First-principles data

crystal, space group, case, functional, volume per atom [A^3/atom]
AlBN2, P-4m2, at 10 GPa, DFT (LDA), 8
TlPbGaBr6, P3, -, MS2, 34